fifth intermediate in the aqueous oxidation of the In-P bond of In(OH)2(H2O)-PH2 (a cluster model of InP) by H2O2, 2 further explicit waters, etchant at 1 mol/L, multistep oxidation; at this point: with the bond whole and a new group other than water on the metal after the oxidant has split by B3LYP-D4/C-PCM → interatomic distance r(In-P) for the bond to the departing group 2.546 angstrom